First-principles data

PBEsol (partly with r2SCAN force constants) + T-matrix and Boltzmann transport predicts that a S_O center in alpha-Al₂O₃ (charge state +4, off-site S (interstitial–vacancy-like), free-carrier scattering neglected, defect concentration 1×10²⁰ cm⁻³) (remark: the same calculation in r2SCAN missed its lab check on dopants that give free carriers; the defect's scattering is probably a little low) has an average phonon-defect scattering rate at 2 THz of 4.9 ns⁻¹, an average phonon-defect scattering rate at 3 THz of 37 ns⁻¹, an average phonon-defect scattering rate at 4 THz of 140 ns⁻¹, an average phonon-defect scattering rate at 6 THz of 320 ns⁻¹, an average phonon-defect scattering rate at 8 THz of 300 ns⁻¹ and an average phonon-defect scattering rate at 12 THz of 290 ns⁻¹. PBEsol (partly with r2SCAN force constants) + T-matrix and Boltzmann transport predicts that Mn on Zn's site in ZnInGaO4 in R3m (ordered model, charge +3, 2 unpaired electrons, no free-carrier scattering, 1e20 defects/cm³) (remark: the same calculation in r2SCAN missed its lab check on dopants that give free carriers; the defect's scattering is probably a little low; leaves out scattering by the defect's spin or reorientation; the real, disordered material conducts heat much less well) has an average phonon-defect scattering rate at 0.5 THz of 0.085 ns⁻¹, an average phonon-defect scattering rate at 1 THz of 2.1 ns⁻¹, an average phonon-defect scattering rate at 1.5 THz of 20 ns⁻¹, an average phonon-defect scattering rate at 2 THz of 140 ns⁻¹, an average phonon-defect scattering rate at 3 THz of 99 ns⁻¹ and an average phonon-defect scattering rate at 4 THz of 110 ns⁻¹.